First-principles data

cadmium zinc oxide (CdZn3O4) (space group P-43m); r2SCAN+rVV10; density: 6.10 g/cm^3; signed distance to the hull of all other phases (positive above): 61 meV atom⁻¹; cohesive energy per atom: 3.74 eV/atom
yttrium nickel boride (YNi5B2) (space group Immm); r²SCAN; density: 7.61 g/cm^3; signed distance to the hull of all other phases (positive above): 19 meV atom⁻¹; cohesive energy per atom: 5.40 eV/atom; density of states at the Fermi level: 0.49 per eV per atom
potassium gallium telluride (K3GaTe3) (space group P2_1/c); r²SCAN; density: 3.45 g/cm^3; signed distance to the hull of all other phases (positive above): -17 meV atom⁻¹; cohesive energy per atom: 2.80 eV/atom
manganese iron germanide (Mn2FeGe) (space group F-43m); r²SCAN; density: 7.68 g/cm^3; signed distance to the hull of all other phases (positive above): 88 meV atom⁻¹; cohesive energy per atom: 3.80 eV/atom; density of states at the Fermi level: 0.59 per eV per atom
lithium manganese oxide (Li3MnO3) (space group P4_2/mnm); r²SCAN; density: 2.98 g/cm^3; signed distance to the hull of all other phases (positive above): 20 meV atom⁻¹; cohesive energy per atom: 4.44 eV/atom
La11Cu4In9 intermetallic (space group Cmmm); r2SCAN+rVV10; density: 7.14 g/cm^3; signed distance to the hull of all other phases (positive above): 8 meV atom⁻¹; cohesive energy per atom: 4.15 eV/atom; density of states at the Fermi level: 0.68 per eV per atom
Na5Fe3As2O10 (space group P1); r2SCAN+U; density: 4.46 g/cm^3; signed distance to the hull of all other phases (positive above): 141 meV atom⁻¹
Ti5ON4 (space group Immm); r²SCAN; density: 5.43 g/cm^3; signed distance to the hull of all other phases (positive above): 35 meV atom⁻¹; cohesive energy per atom: 6.61 eV/atom; density of states at the Fermi level: 0.50 per eV per atom
body-centered tetragonal Sn (space group I4/mmm); r²SCAN; density: 7.22 g/cm^3; signed distance to the hull of all other phases (positive above): 234 meV atom⁻¹; cohesive energy per atom: 2.99 eV/atom; density of states at the Fermi level: 0.50 per eV per atom; vs lab value: Sn (I41/amd): cohesive energy 3.14 eV per atom (0 K); Sn (white tin (β, body-centred tetragonal), I41/amd): density 7.3 g/cm³
calcium copper arsenide (CaCu4As2) (space group R-3m); r²SCAN; density: 6.65 g/cm^3; signed distance to the hull of all other phases (positive above): 15 meV atom⁻¹; cohesive energy per atom: 3.75 eV/atom; density of states at the Fermi level: 0.19 per eV per atom
manganese cobalt silicide (Mn3Co8Si5) (space group Pm-3m); r²SCAN; density: 7.46 g/cm^3; signed distance to the hull of all other phases (positive above): 5 meV atom⁻¹; cohesive energy per atom: 4.91 eV/atom; density of states at the Fermi level: 0.19 per eV per atom
Sc3Sn7 intermetallic (space group Cmmm); r²SCAN; density: 6.70 g/cm^3; signed distance to the hull of all other phases (positive above): 77 meV atom⁻¹; cohesive energy per atom: 3.84 eV/atom; density of states at the Fermi level: 0.37 per eV per atom
Sc5As4Te (space group Immm); r²SCAN; density: 5.04 g/cm^3; signed distance to the hull of all other phases (positive above): 31 meV atom⁻¹; cohesive energy per atom: 4.94 eV/atom; density of states at the Fermi level: 0.21 per eV per atom
BeAl2SiN4 (space group Pmn2_1); r²SCAN; density: 3.25 g/cm^3; signed distance to the hull of all other phases (positive above): 26 meV atom⁻¹; cohesive energy per atom: 5.84 eV/atom
scandium tungsten carbide (ScWC2) (space group R-3m); r²SCAN; density: 9.46 g/cm^3; signed distance to the hull of all other phases (positive above): -18 meV atom⁻¹; cohesive energy per atom: 7.28 eV/atom; density of states at the Fermi level: 0.40 per eV per atom
Pd8Ge (space group I4/mmm); r2SCAN+rVV10; density: 11.67 g/cm^3; signed distance to the hull of all other phases (positive above): 39 meV atom⁻¹; cohesive energy per atom: 4.58 eV/atom; density of states at the Fermi level: 1.15 per eV per atom
praseodymium bismuth selenide (PrBiSe2) (space group R-3m); r2SCAN+rVV10; density: 6.21 g/cm^3; signed distance to the hull of all other phases (positive above): 306 meV atom⁻¹; density of states at the Fermi level: 0.21 per eV per atom
hexagonal antiperovskite Ba3SbN; r2SCAN+rVV10; density: 5.59 g/cm^3; signed distance to the hull of all other phases (positive above): -138 meV atom⁻¹; cohesive energy per atom: 3.99 eV/atom
kagome metal CsTi3Bi5; r²SCAN; density: 7.72 g/cm^3; signed distance to the hull of all other phases (positive above): -57 meV atom⁻¹; cohesive energy per atom: 3.29 eV/atom; density of states at the Fermi level: 0.53 per eV per atom
titanium telluride (TiTe5) (space group Cmcm); r2SCAN+D4; density: 5.87 g/cm^3; signed distance to the hull of all other phases (positive above): 4 meV atom⁻¹; density of states at the Fermi level: 0.10 per eV per atom
orthorhombic Y2TiO5; r2SCAN+rVV10; density: 4.78 g/cm^3; signed distance to the hull of all other phases (positive above): -12 meV atom⁻¹; cohesive energy per atom: 7.27 eV/atom
Hf3ZrBN3 (space group Pm-3m); r²SCAN; density: 11.53 g/cm^3; signed distance to the hull of all other phases (positive above): 8 meV atom⁻¹; cohesive energy per atom: 7.35 eV/atom; density of states at the Fermi level: 0.26 per eV per atom
TiNb4Mo3 intermetallic (space group P4/mmm); r²SCAN; density: 8.75 g/cm^3; signed distance to the hull of all other phases (positive above): 23 meV atom⁻¹; cohesive energy per atom: 5.98 eV/atom; density of states at the Fermi level: 1.02 per eV per atom
Fe4Ni5Zn intermetallic (space group Pmmm); r²SCAN; density: 8.57 g/cm^3; signed distance to the hull of all other phases (positive above): 20 meV atom⁻¹; cohesive energy per atom: 4.45 eV/atom; density of states at the Fermi level: 0.51 per eV per atom
Al4GeO7 (space group Pmn21); r²SCAN; density: 3.04 g/cm^3; signed distance to the hull of all other phases (positive above): 163 meV atom⁻¹; cohesive energy per atom: 6.00 eV/atom
magnesium mercury selenide (MgHgSe2) (space group I-42d); r²SCAN; density: 5.71 g/cm^3; signed distance to the hull of all other phases (positive above): 17 meV atom⁻¹; cohesive energy per atom: 2.66 eV/atom
CdI2-type HfTe2; r²SCAN; density: 7.38 g/cm^3; signed distance to the hull of all other phases (positive above): -144 meV atom⁻¹; cohesive energy per atom: 4.63 eV/atom; density of states at the Fermi level: 0.08 per eV per atom
CdSiAsP (space group Cc); r2SCAN+rVV10; density: 4.59 g/cm^3; signed distance to the hull of all other phases (positive above): 3 meV atom⁻¹; cohesive energy per atom: 3.42 eV/atom
magnesium titanium oxide (MgTi2O5) (space group C2/c); r2SCAN+U; density: 3.93 g/cm^3; signed distance to the hull of all other phases (positive above): 22 meV atom⁻¹; vs lab value: MgTi2O5 (Cmcm): density 3.58 g/cm³
In4AsP3 (space group I-42m); r2SCAN+rVV10; density: 4.98 g/cm^3; signed distance to the hull of all other phases (positive above): 2 meV atom⁻¹; cohesive energy per atom: 3.39 eV/atom
HgAu2SnTeS3 (space group Cm); r2SCAN+rVV10; density: 7.49 g/cm^3; signed distance to the hull of all other phases (positive above): 158 meV atom⁻¹; cohesive energy per atom: 3.06 eV/atom
Li4Pd3Cu2 intermetallic (space group P-1); r²SCAN; density: 6.64 g/cm^3; signed distance to the hull of all other phases (positive above): 19 meV atom⁻¹; cohesive energy per atom: 3.21 eV/atom; density of states at the Fermi level: 0.25 per eV per atom